Simulation summary

Within DFT (LDA), a 5-layer stack of WSe2 in AbA BcB CbC BaB AcA stacking (stacking listed bottom to top, anions in uppercase) (remark: not checked against measurements) is found to have a mean on-site electrostatic potential of layer 2 with respect to that of layer 1 (layers labeled from the bottom) of -50.8 mV, a mean on-site electrostatic potential of layer 3 with respect to that of layer 2 (layers labeled from the bottom) of -2.5 mV, a mean on-site electrostatic potential of layer 4 with respect to that of layer 3 (layers labeled from the bottom) of -64.4 mV and a mean on-site electrostatic potential of layer 5 with respect to that of layer 4 (layers labeled from the bottom) of -77.8 mV.
Within r2SCAN+rVV10, a 4-layer stack of H-MoTe2 in AbA BcB AbA BcB stacking (stacking listed bottom to top, anions in uppercase) (remark: not checked against measurements) is found to have a mean on-site electrostatic potential of layer 2 with respect to that of layer 1 (layers labeled from the bottom) of -41.8 mV, an areal density of electrons transferred upward from layer 1 to layer 2 of 1.44 ×10¹² cm⁻², a mean on-site electrostatic potential of layer 3 with respect to that of layer 2 (layers labeled from the bottom) of 47.7 mV, an areal density of electrons transferred upward from layer 2 to layer 3 of -1.57 ×10¹² cm⁻², a mean on-site electrostatic potential of layer 4 with respect to that of layer 3 (layers labeled from the bottom) of -55.0 mV and an areal density of electrons transferred upward from layer 3 to layer 4 of 1.64 ×10¹² cm⁻².
Within HSE06 on r2SCAN+rVV10 geometries, a 5-layer stack of BN in Ab Ca Ac Ca Ab stacking (stacking listed bottom to top, anions in uppercase) (remark: not checked against measurements) is found to have a mean on-site electrostatic potential of layer 2 with respect to that of layer 1 (layers labeled from the bottom) of -88.9 mV, a mean on-site electrostatic potential of layer 3 with respect to that of layer 2 (layers labeled from the bottom) of -0.6 mV, a mean on-site electrostatic potential of layer 4 with respect to that of layer 3 (layers labeled from the bottom) of 0.6 mV and a mean on-site electrostatic potential of layer 5 with respect to that of layer 4 (layers labeled from the bottom) of 88.9 mV.
Within r2SCAN+rVV10, a 5-layer stack of WS2 in AbA CaC AcA CaC AcA stacking (stacking listed bottom to top, anions in uppercase) (remark: not checked against measurements) is found to have a mean on-site electrostatic potential of layer 2 with respect to that of layer 1 (layers labeled from the bottom) of 60.8 mV, an areal density of electrons transferred upward from layer 1 to layer 2 of -1.72 ×10¹² cm⁻², a mean on-site electrostatic potential of layer 3 with respect to that of layer 2 (layers labeled from the bottom) of 0.1 mV, an areal density of electrons transferred upward from layer 2 to layer 3 of 0.03 ×10¹² cm⁻², a mean on-site electrostatic potential of layer 4 with respect to that of layer 3 (layers labeled from the bottom) of -0.3 mV and an areal density of electrons transferred upward from layer 3 to layer 4 of 0.00 ×10¹² cm⁻².
AbA BaB AbA BaB AbA-stacked 5-layer MoS₂ (stacking listed bottom to top, anions in uppercase) was studied in DFT (LDA) (remark: not checked against measurements), where its mean on-site electrostatic potential of layer 2 with respect to that of layer 1 (layers labeled from the bottom) equals 12.9 mV, its mean on-site electrostatic potential of layer 3 with respect to that of layer 2 (layers labeled from the bottom) equals -0.2 mV, its mean on-site electrostatic potential of layer 4 with respect to that of layer 3 (layers labeled from the bottom) equals 0.2 mV and its mean on-site electrostatic potential of layer 5 with respect to that of layer 4 (layers labeled from the bottom) equals -12.9 mV.
Within r2SCAN+rVV10, a stack of α-In2Se3-type Ga2Se3 (fourfold side up), α-In2Se3-type Ga2Se3 (fourfold side down) and α-In2Se3-type Ga2Se3 (fourfold side down) (bottom to top) in AcBbA BcCaB CaAbC stacking (sites lettered from the bottom, anions in capitals) (remark: not checked against measurements; rough, as the gap is nearly or fully closed) is found to have a mean on-site electrostatic potential of layer 2 with respect to that of layer 1 (layers labeled from the bottom) of 9.3 mV, an areal density of electrons transferred upward from layer 1 to layer 2 of 0.18 ×10¹² cm⁻², a mean on-site electrostatic potential of layer 3 with respect to that of layer 2 (layers labeled from the bottom) of -1175.2 mV and an areal density of electrons transferred upward from layer 2 to layer 3 of -2.73 ×10¹² cm⁻².